First-principles data

At the ωB97M-V/C-PCM//B3LYP-D4 level, the reaction of OH⁻ with SiF$_3$-C$_6$H$_5$ in water that breaks the Si-C bond (cluster model of an as-made or post-plasma low-k film) (microsolvated by 3 extra waters, 1 mol/L etchant, associative route) (remark: this method missed its lab check) shows a Gibbs energy of the first intermediate relative to the separated reactants (adduct, 25 °C) of -66.5 kJ/mol, a Gibbs energy of the second transition state relative to the separated reactants (Si-O forms, 25 °C) of -30.8 kJ/mol, a Gibbs energy of the second intermediate relative to the separated reactants (adduct, 25 °C) of -32.0 kJ/mol, a Gibbs energy of the third transition state relative to the separated reactants (Si-C breaks and H transfer, 25 °C) of 58.8 kJ/mol and a Gibbs energy of the product complex relative to the separated reactants (25 °C) of -163.9 kJ/mol.